Computed values

* BeLi2GeS4 (I-4): HSE06 theoretical energy band gap 3.9 eV
* V4C2AsP (P-6m2): r²SCAN ΔE_f -0.7 eV per atom